Simulation summary

Al-site Tc in wurtzite aluminum nitride in P63mc, No. 186 (charge -1, spin 5/2, about C3v symmetry, nucleus: N with 3 Al at 1.83 to 1.84 Å and 1 Tc at 2.15 Å, 2.15 Å from the atom with the most spin, mean of 3 alike) was studied in HSE06 hybrid DFT, where its isotropic ¹⁴N hyperfine coupling a equals 2.03 MHz, its axial ¹⁴N hyperfine coupling b (A∥ = a + 2b) equals -0.11 MHz, its quadrupole coupling eQVzz/h of ¹⁴N equals 0.30 MHz, its field-gradient asymmetry η equals 0.59, its net spin on the atom (in its Voronoi cell) equals 0.177 electrons and its net s spin on the atom (in its PAW sphere) equals 0.004 electrons.
Ga-site Mn neighboring Ga-site Sc in wurtzite gallium nitride (charge -1, spin 5/2, about Cs symmetry, nucleus: N with 3 Ga at 1.90 to 1.91 Å and 1 Mn at 2.07 Å, 2.07 Å from the atom with the most spin) was studied in HSE06 hybrid DFT, where its isotropic ¹⁴N hyperfine coupling a equals 1.25 MHz, its axial ¹⁴N hyperfine coupling b (A∥ = a + 2b) equals 0.31 MHz, its quadrupole coupling eQVzz/h of ¹⁴N equals -1.52 MHz, its field-gradient asymmetry η equals 0.01, its net spin on the atom (in its Voronoi cell) equals 0.063 electrons and its net s spin on the atom (in its PAW sphere) equals 0.002 electrons.